Computed values

| Crystal | Case | Theory | Remark | Lowest segregation energy, referenced to a substitutional site in bulk Al2O3 (negative values favour segregation) [eV] |
|---|---|---|---|---|
| Ca substituting for Al at the (01-12) twin boundary in corundum Al2O3 | q = -1, boundary area per solute 0.98 nm² | DD-PBE0 | not checked against measurements; no finite-size charge correction | -1.18 |